Formula  System  Functional  Formed B-C bond length in the final state (FS) [angstrom]  Formed H-C bond length in the final state (FS) [angstrom]
otherwise H-passivated C(110) diamond surface  reaction BH3(g) → BH2* + H* (dissociative adsorption) at two bonded surface atoms (bare C and bare C), 1.07 nm² slab cell  r2SCAN+rVV10  1.58  1.09